Calculated properties

oxygen vacancy near the interface of (110)-oriented GaAs with HfO2 (a-HfO2, 4.2 Å from interface 1 = upper GaAs(110) surface in contact with HfO2, 4×Hf coordination) was studied in HSE06 (remark: one site in one model; one charge is only metastable; the glass itself may hold the carrier; includes a wider rearrangement of the stack; this method missed its lab check; includes rebonding), where its trap energy ET − Ev in GaAs band-edge reference, vertical transition -2 → -1 equals 1.08 eV, its E_rel (q: -2 → -1, after the vertical transition) equals 0.74 eV and its mass-weighted displacement ΔQ between charge states -1 and -2 equals 25.0 amu^½ Å.